Simulation summary

We ran DFT (PBEsol) on the C54 TiSi2(001)/TaN(0001) (WC type, Ta-terminated) coincidence interface with Mn at a substitutional Ti site (one solute atom in 1.38 nm², cells matched 7:19 at the surfaces, in-plane twist 4.2°, TaN strains -1.2% and -1.8%, abc setting ordered shortest to longest) (remark: the same calculation in r2SCAN missed its lab check; an idealized interface, with no sites tried inside the TaN; the conductor would break within itself first) and found that its change in ideal work of separation per segregant atom, Rice-Wang thermodynamic model, segregant on the TaN fracture surface (negative if embrittling) is 1.85 eV.

We ran HSE06 on r2SCAN geometries on a Ga atom (bonded to 4 O; to 5 O without the defect; 2.23 Å from the defect) at an O vacancy (charge +2; the missing O was bonded to 1 In and 3 Ga; nearest metals Ga at 2.1 Å, Ga at 2.2 Å, Ga at 2.3 Å, In at 2.5 Å and Ga at 3.1 Å) in amorphous 1:4:1 indium-gallium-zinc oxide (remark: such values missed their lab check; a learned potential made the glass; includes a lasting rearrangement of the glass) and found that its ⁷¹Ga quadrupole coupling C_Q (eQV_zz/h) is 12.0 MHz.

When Fe(W) in cubic W (Pm-3n, cubic) (energetically preferred site among the inequivalent ones) is calculated with DFT (r2SCAN) (remark: not checked against measurements), the E_sol(Fe) vs. bulk Fe is 0.61 eV.

When the ligand transfer O* + WOF4 → O-WOF3* + F*, which hands F to a top Mo atom (originally bonded to 6 O) on adsorbate-free α-MoO3(010) (surface unit cell of 1.29 nm²) is calculated with transition-state theory on rev-vdW-DF2//r2SCAN+rVV10 (remark: not checked against measurements; a higher saddle may lie on the way; a lower path may exist; the slab may be too thin), the common logarithm of the reaction frequency per free site in s⁻¹ at 150 °C, gas supplied at 1 Torr is -8.8, the common logarithm of the reaction frequency per free site in s⁻¹ at 250 °C, gas supplied at 1 Torr is -7.1, the common logarithm of the reaction frequency per free site in s⁻¹ at 350 °C, gas supplied at 1 Torr is -6.0, the log10 k_ads→TS (s⁻¹) at 150 °C, adsorbed state as reactant is -1.3, the log10 k_ads→TS (s⁻¹) at 250 °C, adsorbed state as reactant is 1.3 and the log10 k_ads→TS (s⁻¹) at 350 °C, adsorbed state as reactant is 3.0.

We ran rev-vdW-DF2//r2SCAN+rVV10 on the etch reaction 1/2 Sc2O3(s) + 3 H(Me2amd)(g) → Sc(Me2amd)3(g) + 1.5 H2O(g) (Me2amd = N,N'-dimethylacetamidinate) of periodic bulk crystal of Sc2O3 (Ia-3) (remark: only r2SCAN+rVV10 has a lab check's verdict) and found that its overall reaction energy per removed atom is 2.05 eV.

We ran PBE0-D3(BJ)//ωB97X-D3(BJ) on gaseous Ni(SiClF2)(tmeda)Cl (tmeda: tetramethylethylenediamine) and found that its relative energy of the triplet state (singlet taken as zero) is -0.7 kJ mol⁻¹.

We ran LAK ΔSCF on r2SCAN geometries on an added N atom (bonded to 1 Al at 1.84 Å, 2 Hf at 2.04 to 2.10 Å and 1 Ti at 2.44 Å; 1.6 Å into the amorphous HfO2 from the electrode's outer plane) at N on O's site (1.6 Å into the amorphous HfO2 from the electrode's outer plane) in a stack of Ti3AlC(001)/a-HfO2/Ti3AlC(001) stack (remark: atoms' shifts narrowly missed their lab check; one small model of the interface; the stack's own moments are left out; the oxide's binding energies are probably too high) and found that its N 1s XPS peak position in binding energy (EF = 0, calibrated to one measured peak) is 396.03 eV.

We ran HSE06 ΔSCF on r2SCAN geometries on the (Si(In) + Zn(Ga)) complex in CuAu-I ordered InGaAs2 (In and Ga in alternate (001) planes (the real alloy is mostly random), charge 0, atom: Si with 4 As at 2.39 to 2.42 Å, part of the defect) (remark: such values missed their lab check; one k-point can split like atoms by about 0.3 eV; the frozen core may make Si's shifts 10 to 20% too large) and found that its Si 2p core-level shift with respect to Si_Ga in the +1 charge state is -0.35 eV.

We ran r2SCAN with half a core hole on an O atom (neighbours Ga at 1.85 Å (which has 4 O), Zn at 1.93 Å (4 O), Zn at 2.09 Å (3 O), Zn at 2.13 Å (3 O); 3.22 Å from the defect) at an O vacancy (charge 0; the missing O was bonded to 1 Ga and 3 Zn; nearest metals Zn at 1.5 Å, Zn at 1.6 Å, Zn at 1.9 Å, Ga at 1.9 Å and Zn at 3.7 Å) in amorphous Ga-Zn oxide (Ga:Zn = 1:1) (1 eV broadening, energy scale calibrated to ZnO's measured peak) (remark: such values missed their lab check; a learned potential made the glass) and found that its X-ray absorption onset E_onset at the O K edge (0.25 Mb criterion) is 532.07 eV, its O K-edge XAS centroid (528–548 eV) is 539.21 eV, its 1st peak energy in O K-XANES (of 3 peaks) is 534.1 eV, its hν at the 2nd of 3 O K-edge absorption maxima is 538.2 eV and its O K-edge absorption peak energy (3rd of 3 peaks) is 542.6 eV.

We ran PBE0-D3(BJ)/SMD//B3LYP-D4 on the breaking of the Si-N bond in a cluster model of SiBN, SiF3-NHBH2, by HF with H3O⁺ participation in the aqueous phase (associative mechanism, 3 additional explicit waters, preformed etchant complex at 1 mol/L) (remark: this method missed its lab check; ωB97M-V's Si-N barriers are far below those from measured etch rates) and found that its Gibbs free energy of activation ΔG‡ at 25 °C for the greatest climb from the reactants or any previously reached minimum is 59.8 kJ mol⁻¹ and its log10 of the Eyring rate constant per bond (s⁻¹) at 25 °C and 1 M preassociated etchant is 2.3.

When Be on Ga's site next to P on N's site in wurtzite GaN (P63mc) (charge 0, spin 1/2, about Cs symmetry, nucleus: Ga with 3 N at 1.92 to 1.94 Å and 1 P at 2.24 Å, 2.24 Å from the atom with the most spin, mean of 2 alike) is calculated with DD-PBE0 on HSE06 geometries (remark: the sign means little, as η is near 1), the nuclear quadrupole coupling constant (NQCC) of gallium-69 is -7.08 MHz.

When diffusion of interstitial Br in cubic Ni (Fm-3m, cubic) (ferromagnetically ordered) is calculated with RPBE (remark: not checked against measurements; the small cell strains the interstitial, raising its energy; the small cell strains the saddle, raising its energy), the migration barrier for 3D diffusion without ZPE correction is 0.47 eV and the ZPE-corrected migration barrier for 3D diffusion is 0.47 eV.

We ran r2SCAN + one-dimensional multiphonon theory with HSE06 coupling on the (P(C) + H(i)) complex in 4H-SiC (C site with quasi-cubic stacking, spin magnetic moments of 0 μB in the +2 charge state and 1 μB in the +1 charge state, with the +1 state in a metastable atomic configuration) (remark: one charge is never the lowest (negative U); it has rearranged away from the named sites; the pair isn't bound at some charges; from an extrapolated curve; near or past the s-wave limit, so it only shows fast capture; such values missed their lab check badly, and real capture can be far faster) and found that its electron capture cross section by direct multiphonon emission at 300 K for the defect in charge state +2 is 1.4e-12 cm².

When the reaction O(surface) + Cl2(g) → 2 Cl(surface) + 1/2 O2(g) on initially pristine α-quartz SiO2(0001) siloxane surface in which 7.0 oxygen atoms per nm² have each been exchanged for 2 Cl (surface unit cell of 1.44 nm²) is calculated with r2SCAN+rVV10 (remark: not checked against measurements; a rebuilt layer, which a real surface needn't reach), the average ΔE of reaction over the coverage range from zero to the present coverage is 0.49 eV.

When an O atom (bonded to 1 In and 2 Ga; 2.53 Å from the defect) at interstitial H (charge +1; as a hydroxyl; nearest metals In at 2.7 Å, In at 2.7 Å, In at 2.8 Å, Ga at 3.0 Å and Ga at 3.4 Å) in amorphous indium gallium oxide with an atomic In:Ga ratio of 1:1 is calculated with HSE06 on r2SCAN geometries (remark: such values missed their lab check; a learned potential made the glass), the ¹⁷O C_Q is 6.10 MHz.

When the reaction Ni(cyclo[CCHCHCHCH])(NO)* → Ni(NO)* + cyclo[CCHCHCHCH]* on Ni/Si-terminated NiSi(010) (axes b < a < c) is calculated with harmonic transition-state theory on optB88-vdW//rev-vdW-DF2 (remark: the same calculation in rev-vdW-DF2 missed its lab check on barriers), the log10 of the backward rate constant in site⁻¹ s⁻¹ at 300 °C and unit coverages is 11.6.

We ran rev-vdW-DF2 on the band of the Rh-O stretch of O bonded to Mo and Rh (one mode per cell) at the reacting site after the step MoO2Cl* → MoO2* + Cl* (earlier: MoO2Cl2 dissociates at its bond to Cl) on pristine Rh(111) slab (1.0 nm² supercell) (remark: the product may have lower forms) and found that its average length of the stretching bonds is 2.109 Å.

When the (Ga(Hf) + V(O)) complex in HfZrO4 (Pc, monoclinic) (polar orthorhombic phase, Hf and Zr in alternate (001) planes, charge -2, spin 1/2, on the O site with 2 Hf and 1 Zr at a mean 2.11 Å, about C1 symmetry, nucleus: Ga with 2 O at 1.97 to 2.04 Å, part of the defect, 3.05 Å from the atom with the most spin) is calculated with DD-PBE0 on HSE06 geometries, the nuclear quadrupole coupling constant (NQCC) of gallium-69 is -39.2 MHz and the integrated spin magnetization in the atom's Voronoi volume is 0.230 electrons.

When the gas-phase ion-pair formation e⁻ + FeCp(SiH3)(CO)2 → Fe(SiH3)(CO)2⁺ (rearranged) + Cp⁻ + e⁻ is calculated with ωB97M-V//ωB97X-D3(BJ) (remark: not checked against measurements; the double hybrid and the other functionals disagree; spin-contaminated), the minimum energy thermochemically required for the reaction at 0 K is 9.46 eV.

When a surface Mo atom (bonded to 2 O and 10 Mo, and to O of the adsorbate; 1.0 Å below the adsorbate-free surface's top heavy atom) beside reacted Ti(OiPr)4 (split into C9H21O3Ti (on Mo and O) and C3H7O (on Mo)) on p(2×1)-O/Mo(110) (0.5 ML, threefold hollow) (adsorbed at a surface density of 0.55 × 10¹⁴ per cm²) is calculated with r2SCAN+rVV10 (remark: other products may be lower), the min. Mo-O bond distance is 2.04 Å, the largest bond length d(Mo–O) is 2.23 Å, the shortest Mo-Mo bond distance is 2.68 Å, the max. Mo-Mo bond distance is 3.20 Å and the r(Mo_surf–O_ads) is 2.22 Å.

When a Cl atom (in ClH2Si; bonded to Si) of reacted SiH2Cl2 (split into ClFH2Si (with F from the slab, with no bond to the surface) and Cl (on Al)) on AlN(10-10), with one F on each top Al and one H on each top N (coverage 1.08 per nm²) is calculated with PBEsol ΔSCF on r2SCAN+rVV10 geometries (remark: not checked against measurements; other products may be lower), the Cl 2p3/2 binding energy shift relative to Cl bonded to Si in gas-phase SiH2Cl2 is -0.24 eV.

We ran DFT (r2SCAN) on Rh(Cu) in cuprite Cu2O and found that its Bader charge of the Rh atom in charge state +1 is 0.35 e and its Bader charge of the Rh atom in charge state -1 is 0.00 e.

We ran hybrid DFT (HSE06) on Al on Zn's site next to interstitial O in InGaZnO4 (P2/m) (with its cations ordered, net spin 1 μB at charge 0 and 0 μB at charge -1) (remark: one charge is never the lowest (negative U); such values missed their lab check) and found that its relaxation energy in charge state 0, from the equilibrium geometry of charge state -1 is 1.31 eV, its S (q = 0, from the q = -1 geometry) is 42, its accepting-mode phonon energy ħΩ for charge state 0, along the 0/-1 configuration coordinate is 27 meV, its relaxation energy in charge state -1, from the equilibrium geometry of charge state 0 is 1.82 eV, its S (q = -1, from the q = 0 geometry) is 57 and its accepting-mode phonon energy ħΩ for charge state -1, along the 0/-1 configuration coordinate is 29 meV.

When the splitting of Al(CH3)2Cl* into Al(CH3)Cl* and CH3* on the aluminum-terminated (110) face of Al3Ta already carrying 17.9 adsorbed tantalum atoms per square nanometer (1.4 nm² surface supercell) is calculated with optB88-vdW//rev-vdW-DF2 (remark: the same calculation in rev-vdW-DF2 missed its lab check on clean surfaces' barriers; a bond is so stretched that an adsorbate may be little more than its pieces; an adsorbed state may be short-lived; it may split as it lands; no saddle, as the path falls straight to the products; further bonds break past the saddle), the E_max(proposed path) − E(adsorbed reactant) is 0.05 eV.

We ran LAK on r2SCAN geometries on an In atom (with a share of the trapped electrons; neighbours O at 2.09, 2.23, 2.31 and 2.49 Å; nearest metal Ga at 3.34 Å; 3.39 Å from the defect) at interstitial H (charge -1; as a hydroxyl; nearest metals Ga at 2.6 Å, In at 2.7 Å, In at 2.7 Å, In at 2.8 Å and Ga at 3.0 Å) in amorphous indium gallium oxide with an atomic In:Ga ratio of 2:1 (remark: such values missed their lab check, which had only other elements; a learned potential made the glass; it may ionize in a larger cell; metals trap two of the electrons, and in HSE06 such forms are almost never as stable as charge +1; the sign means little, as η is near 1) and found that its QCC C_Q for In-115 is -220 MHz and its ηQ is 1.

We ran DFT (r2SCAN) on F-43m AlSb with [Ge_Al] = 1.1×10²¹ cm⁻³ (6.25% of Al sites) (periodically repeated neutral impurity, at the pure host's r2SCAN+rVV10 lattice constants, SOC not included) (remark: not checked against measurements) and found that its calculated minority-spin in-gap impurity band centroid above the valence band edge is 1.23 eV, its calculated low-energy edge of the spin-minority impurity band (IB) in the forbidden gap, measured from the VB top is 0.78 eV, its calculated upper limit of the minority-spin band of impurity gap states above the valence-band maximum (VBM) is 1.37 eV, its minority-spin in-gap impurity band filling is 25 %, its Ge character of the minority-spin in-gap impurity band is 20 % and its projection of the spin-down (minority) in-gap impurity band onto the atoms adjacent to Ge is 48 %.

When the (P(Ge) + V(Ge)) complex in Ge (μ_tot(q = -2) = 1 μB, μ_tot(q = -3) = 0 μB) is calculated with HISS (remark: such barriers missed their lab check, and real ones can be far lower), the electron capture barrier Eb (classical, CCD, initial charge state q = -2) is 0.02 eV and the Marcus barrier for electron capture in charge state -2 is 0.03 eV.

When an O atom (bonded to O, and to 2 Cu of the surface) of intact adsorbed HO2 on bare Cu(111) (coverage 1.14 per nm²) is calculated with RPBE ΔSCF on r2SCAN+rVV10 geometries (remark: at best metastable, as a reacted form is lower), the O 1s core-level binding energy (CLBE, Fermi-level reference, aligned to one measured peak) is 530.68 eV.

We ran ωB97M-V//r2SCAN+rVV10 on the ligand transfer F* + SiCl3(CH3) → Cl* + SiFCl2(CH3), which hands Cl to a top Mg atom (originally bonded to 5 F) on MgF2(110) (1.58 nm² cell) (remark: not checked against measurements) and found that its relative energy of the most stable bound configuration found, referenced to the separated reactants is -1.33 eV.

When (0001)-oriented wurtzite Al0.86B0.14N between short-circuited vanadium-terminated VN(111) electrodes (8 cation planes, zigzag-chain ordering, coherently strained B1 VN, single domain, planes numbered from the P-tail interface) is calculated with r2SCAN+rVV10 (remark: not checked against measurements; an interface reacted), the layer-resolved density of states at EF for cation layer 7 is 0.0035 per eV per cation and the layer-resolved density of states at EF for cation layer 8 is 0.020 per eV per cation.

When complex formation in water (SO4²⁻ + [Mo(H2O)6]³⁺ ⇌ [Mo(SO4)(H2O)5]⁺ + H2O) (ligand, in any protonation state: sulfate) is calculated with r2SCAN-D4/SMD//B3LYP-D4 with 12 explicit outer waters (remark: the same calculation in ωB97M-V/SMD missed its lab check; the method's mean absolute error on like measurements is 2.9 log units), the log10 of the stability constant at 25 °C is 10.5.

We ran r2SCAN+rVV10 on Sr(Mo) in 2H-MoSe2 (remark: the spin is unsure) and found that its number of unpaired spins in charge state 0 is 0.0, its number of unpaired spins in charge state -2 is 2 and its local magnetic moment on the Sr atom in charge state -2, within its PAW sphere is 0.06 μ_B.